DFT results

According to a constant relaxation time in r²SCAN with spin-orbit coupling, cubic antiperovskite Ca3GeO in Pm-3m (temperature: 300, doping: 18) has a Seebeck coefficient at 300 K and an electron concentration of 10¹⁸ cm⁻³ in the constant relaxation time approximation of -316 μV K⁻¹ and a thermopower at 300 K for hole doping of 10¹⁸ cm⁻³ within the constant scattering time approximation of 282 μV K⁻¹.